DFT results

[WC] ω-titanium, uniaxial [0001] strain of +1%: average electron speed at the Fermi level = 2.222 10⁵ m/s
[GFN1-xTB (tight binding)] Ge3Si4C3 [No. 8], at 4 GPa: volume per atom = 15.0 Å^3/atom
[MACE-MPA-0 (machine-learned potential)] InScB2N4 [No. 121]: volume per atom = 9.8 Å^3/atom
[DFT-PBEsol] AlNbCN [No. 123]: N(E) within ~0.4 eV of EF = 0.256 states/eV per atom
[DFT-PBEsol] Ga2Si2O7 [No. 12]: volume per atom = 10.4 Å^3/atom
[DFT-r2SCAN] Co3Cu4 [No. 160]: volume per atom = 11.2 Å^3/atom
[LMBJ] AgHgSI [No. 51], +2.4% (001) biaxial strain: calculated minimum direct band gap = 2.331 eV
[DFT-PBEsol] ZnIn4P4Se [R3m], +1.6% biaxial strain in the (0001) plane: calculated E_gap = 0.47 eV